Calculated properties

When nickel replacing vanadium (Ni$_\text{V}$) in HfV$_{2}$H$_{4}$ [I4$_{1}$/a] (25% Ni doping) is calculated with r2SCAN, the density of states within about 0.4 eV of the Fermi level is 0.433 states/eV per atom.

We ran PBEsol on Ni$_{3}$RhAg$_{2}$Cu$_{6}$ [I4mm] and found that its density of states within about 0.4 eV of the Fermi level is 1.097 states/eV per atom, its spin polarisation near the Fermi level is -17.83 %, its largest spin moment on one atom is 0.330 μB and its energy of mixing from Rh2AgCu3 and Ni2AgCu3 in the P4/mmm structure is 3.414 meV/atom.